DFT results

With PBE, we obtain for ZnHgCdS3 (space group Cm, No. 8) (remark: doubtful) a static dielectric constant of 14.3.
With PBEsol, we obtain for rock-salt RbF (space group Fm-3m) a static dielectric constant of 7.0. Experimentally, it has a static permittivity of 6.5 (NaCl structure, 300 K, 500 Hz to 20 MHz).
Calculations on Al4Ga3P2As5 (space group Cm, No. 8) with PBEsol yield a static dielectric constant of 12.6.
With PBE, we obtain for double perovskite ReLiBa2O6 (space group Fm-3m, No. 225) a static dielectric constant of 30.9.
Calculations on ZnMgF4 (space group I41md, No. 109) with PBEsol yield a static dielectric constant of 6.7.
Calculations on Cs2HfF6 (cesium hexafluorohafnate) (space group P-3m1, No. 164) with PBE yield a static dielectric constant of 9.2.
Calculations on Sc3CuS3Se2 (space group P-62m) with PBE yield a static dielectric constant of 10.7.
With r2SCAN, we obtain for BiLiS2 (space group R-3m, No. 166) a static dielectric constant of 182.9.
Calculations on Li4Mg4As3P (space group P-43m) with PBEsol (remark: doubtful) yield a static dielectric constant of 12.2.
With PBEsol, we obtain for Li3NaCl4 (space group Pm-3m, No. 221) (remark: doubtful) a static dielectric constant of 17.7.
Calculations on Al3P2Sb (space group I-4m2, No. 119) with PBEsol (remark: doubtful) yield a static dielectric constant of 11.8.
Calculations on CsRbO6Cl2 (space group R3m) with PBE yield a static dielectric constant of 5.9.
Calculations on Sc2O3 (scandium oxide) (space group R-3c, No. 167) with PBEsol yield a static dielectric constant of 20.4. Measurements on Sc2O3 (phase not stated) find a static permittivity of 14 (single crystal, 298 K, 50 Hz to 50 kHz).
With PBEsol, we obtain for rock-salt RbCl (space group Fm-3m) a static dielectric constant of 5.3. When it is measured, the static permittivity is 5.2 (NaCl type).
Calculations on GaBAsN (space group Cm, No. 8) with PBEsol yield a static dielectric constant of 14.1.
With PBE, we obtain for zinc-blende beryllium selenide (space group F-43m, No. 216) a static dielectric constant of 7.8.